cubic perovskite PbTiO<sub>3</sub> by TASK -> theoretical VBM–CBM gap 2.3 eV
chalcopyrite MgSiAs<sub>2</sub> by r2SCAN+D3(BJ) -> electron effective mass 0.34 m0
Li<sub>4</sub>Cd<sub>2</sub>SnGeS<sub>8</sub> [Pm, No. 6], at 0.5 GPa by r2SCAN -> theoretical minimum direct band gap 2.640 eV
La<sub>2</sub>MoN<sub>2</sub>O<sub>2</sub> [P-6m2, No. 187] by MACE-MPA-0 (machine-learned potential) -> atomic volume 16 Å³ per atom